DFT results

According to r2SCAN+rVV10, INbO2 (space group Pnma) has an in-plane me* of 0.59 m₀, an n-type DOS effective mass of 1.0 m₀, an effective conduction band density of states (300 K) of 2.6e+19 cm⁻³, an energy separation to the next conduction band of 0.00 eV, a hole effective mass mh* of 0.94 m₀ and a hole eff. mass (in-plane) of 0.72 m₀. At the r2SCAN level, BaGe2Ni2 (space group I4/mmm) shows a mass per unit volume of 6.54 g/cm3. At the r2SCAN level, In2IrNa2O6 (space group C2/m) shows a principal component of the electric field gradient at the sodium site of -0.77 ×10²¹ V/m², a quadrupole asymmetry parameter for sodium of 0.42, an absolute value of the nuclear quadrupole coupling constant of sodium of 1.93 MHz, a maximum sodium nuclear quadrupole resonance (NQR) frequency of 0.991 MHz, a principal component of the electric field gradient at the indium site of 9.52 ×10²¹ V/m² and a quadrupole asymmetry parameter for indium of 0.09. At the r2SCAN with spin–orbit coupling level, Cs2AgIrCl6 (space group Fm-3m) shows a r2SCAN-calculated gap including spin-orbit effects of 0.89 eV. According to r2SCAN, CaInGe (space group P-62m) (remark: metallic, and in good metals electrons carry most of the heat) has a B/G ratio of 2.74, a longitudinal elastic wave velocity (vl) of 3.79 km/s, a speed of sound (transverse waves) of 1.88 km/s, an average speed of sound of 2.11 km/s, a ΘD of 216 K and a glass limit of κ_lat of 0.50 W m-1 K-1. According to r2SCAN, Co4La3Sn4 (space group I-43m) has a mean atomic volume of 22.2 Å³/atom. According to r2SCAN+rVV10, Ba2Cu2Se2S (space group C2/m) has a Cu–S nearest-neighbor distance of 2.35 Å, a Cu–Se nearest-neighbor distance of 2.52 Å and a Ba–S nearest-neighbor distance of 2.99 Å. According to r2SCAN, BaCu3 (space group P63/mmc) has an absorption cross section per unit volume of a small sphere in water from 400 to 700 nm of 24 μm²/μm³ and an absorption cross section per unit volume of a small sphere in water from 700 to 1350 nm of 6.5 μm²/μm³. According to r2SCAN+rVV10, Ag2HgSnTe2Se2 (space group C2) has a bulk modulus of 36 GPa. According to r2SCAN, Hf5In3P (space group P63/mcm) has a worst-axis resistivity scaling figure of merit ρ0 × λ of 39.8 ×10⁻¹⁶ Ω m². According to r2SCAN+rVV10, C14H12ClNO2S (space group P-1) has a hole effective mass at 10 degrees from the direction perpendicular to the bc plane of 6.0 m₀, a hole eff. mass (13° from [01−1]) of 11 m₀ and an effective mass of holes at 19° to the b-axis of 25 m₀. According to r2SCAN+rVV10 shifted to the HSE06 gap, Bi3SCl7 (space group P3m1) has an ordinary refractive index at 589 nm of 2.35 and a c-axis refractive index at 589 nm of 2.23. According to r2SCAN+rVV10, AgBr6CsY (space group C2) has a VBM-referenced center of mass of the occupied Br 4p partial DOS of -1.71 eV. According to r2SCAN+rVV10, Tl2ZrS3 (space group P21/m) has an electron effective mass of 1.20 m₀. According to r2SCAN, GePd2SiY (space group P4/nmm) has a color coordinate L* of 77, a CIELAB a* of 8, a CIELAB b* of 11 and a chroma (C*ab) of 13. According to r2SCAN, ScZrPd3 (space group C2/m) has an absorption cross section per unit volume of a small sphere in water from 400 to 700 nm of 13 μm²/μm³ and an absorption cross section per unit volume of a small sphere in water from 700 to 1350 nm of 6.4 μm²/μm³.